Calculated properties

Formula & Case & Method & Remark & Result \\
\hline
nitrogen on the oxygen site near the interface of a-Al₂O₃ on a-InGaZn₄O₇ & 6.4 Å into the amorphous InGaZn4O7 from interface 1, at a site bonded to 1 Ga + 1 In + 2 Zn & DFT (r2SCAN) & one site in one model; a metastable level in HSE06; the glass itself may hold the carrier; includes a wider rearrangement of the stack; the same calculation in HSE06 missed its lab check & transition level above valence band of amorphous InGaZn4O7 (+2/-1) 0.55 eV; transition level above valence band of amorphous InGaZn4O7 (+1/0) 0.82 eV \\
fluorine interstitial near the heterointerface of an amorphous HfO₂ film on amorphous InGaZn₄O₇ & 1.9 Å into the amorphous HfO2 from interface 1, bonded to 3 Hf at charge +1, bonded to 4 Hf at charge -1 & HISS & one site in one model; includes a wider rearrangement of the stack; involves a charge at which the stack's own anions bond to each other; the defect moves or rebonds away from this site; the same calculation in HSE06 missed its lab check & transition level above valence band of amorphous InGaZn4O7 (+1/-1) 1.85 eV \\